- La₂Ir₄AlSn₃ (P4̄m2): r²SCAN 5d-projected electron count per La site in the occupied bands 2.0, barycentre of the filled part of the La 5d band referenced to the Fermi energy -2.59 eV, 4f-projected electron count per La site in the occupied bands 0.2, barycentre of the filled part of the La 4f band referenced to the Fermi energy -1.78 eV, 5d-projected electron count per Ir site in the occupied bands 8.2, barycentre of the filled part of the Ir 5d band referenced to the Fermi energy -2.61 eV
- BaV₁₃O₁₈ (P1): r2SCAN+U 5p-projected electron count per Ba site in the occupied bands 5.9, Ba 5p-band center vs. VBM (occupied states) -13.20 eV, 3d-projected electron count per V site in the occupied bands 3.3, V 3d-band center vs. VBM (occupied states) -2.48 eV, 2p-projected electron count per O site in the occupied bands 5.0, O 2p-band center vs. VBM (occupied states) -5.26 eV
- C₁₂H₆HgI₂N₂O₂ (Cc): r2SCAN+rVV10 5d-projected electron count per Hg site in the occupied bands 9.9, Hg 5d-band center vs. VBM (occupied states) -5.77 eV, 2p-projected electron count per C site in the occupied bands 2.5, C 2p-band center vs. VBM (occupied states) -5.58 eV, 2p-projected electron count per O site in the occupied bands 4.5, O 2p-band center vs. VBM (occupied states) -4.02 eV
- Ca2ScRh7As3 (I-4m2): r²SCAN 3d-projected electron count per Sc site in the occupied bands 1.7, barycentre of the filled part of the Sc 3d band referenced to the Fermi energy -2.32 eV, 4d-projected electron count per Rh site in the occupied bands 8.4, barycentre of the filled part of the Rh 4d band referenced to the Fermi energy -2.38 eV, 4s-projected electron count per As site in the occupied bands 1.6, barycentre of the filled part of the As 4s band referenced to the Fermi energy -12.05 eV
- TlTcHBr6 (P1): r2SCAN+rVV10 6s-projected electron count per Tl site in the occupied bands 2.0, Tl 6s-band center vs. VBM (occupied states) -3.53 eV, 6p-projected electron count per Tl site in the occupied bands 0.8, 4d-projected electron count per Tc site in the occupied bands 5.3, Tc 4d-band center vs. VBM (occupied states) -2.81 eV, 1s-projected electron count per H site in the occupied bands 0.6
- La₂FeGe₂ (C2/m): r²SCAN 5d-projected electron count per La site in the occupied bands 2.2, barycentre of the filled part of the La 5d band referenced to the Fermi energy -2.09 eV, 4f-projected electron count per La site in the occupied bands 0.2, barycentre of the filled part of the La 4f band referenced to the Fermi energy -1.55 eV, 3d-projected electron count per Fe site in the occupied bands 6.6, barycentre of the filled part of the Fe 3d band referenced to the Fermi energy -2.96 eV
- Na₂BiPuS₄ (P2/m): r²SCAN 3p-projected electron count per S site in the occupied bands 4.8, S 3p-band center vs. VBM (occupied states) -2.74 eV
- KLaO₂ (R3̄m): r²SCAN 2p-projected electron count per O site in the occupied bands 4.9, O 2p-band center vs. VBM (occupied states) -0.83 eV
- Gd2B5 (P21/c): r²SCAN 5d-projected electron count per Gd site in the occupied bands 2.0, barycentre of the filled part of the Gd 5d band referenced to the Fermi energy -3.00 eV, 4f-projected electron count per Gd site in the occupied bands 7.0, barycentre of the filled part of the Gd 4f band referenced to the Fermi energy -4.91 eV, 2p-projected electron count per B site in the occupied bands 2.4, barycentre of the filled part of the B 2p band referenced to the Fermi energy -4.61 eV
- Zr₄Co₂Zn₅ (P2/m): r²SCAN 4d-projected electron count per Zr site in the occupied bands 3.4, barycentre of the filled part of the Zr 4d band referenced to the Fermi energy -2.04 eV, 3d-projected electron count per Co site in the occupied bands 7.9, barycentre of the filled part of the Co 3d band referenced to the Fermi energy -2.14 eV, 3d-projected electron count per Zn site in the occupied bands 9.9, barycentre of the filled part of the Zn 3d band referenced to the Fermi energy -7.26 eV
- Au₂InTe₄ (I4₁/amd): r2SCAN+rVV10 5d-projected electron count per Au site in the occupied bands 9.6, barycentre of the filled part of the Au 5d band referenced to the Fermi energy -4.82 eV, 5s-projected electron count per In site in the occupied bands 1.2, barycentre of the filled part of the In 5s band referenced to the Fermi energy -6.08 eV, 5p-projected electron count per In site in the occupied bands 1.7, 5s-projected electron count per Te site in the occupied bands 1.8
- Ba₂MgGa₃Al₄ (P4̄m2): r²SCAN 5p-projected electron count per Ba site in the occupied bands 5.9, barycentre of the filled part of the Ba 5p band referenced to the Fermi energy -13.59 eV, 4s-projected electron count per Ga site in the occupied bands 1.1, barycentre of the filled part of the Ga 4s band referenced to the Fermi energy -6.62 eV, 4p-projected electron count per Ga site in the occupied bands 2.6, barycentre of the filled part of the Ga 4p band referenced to the Fermi energy -2.79 eV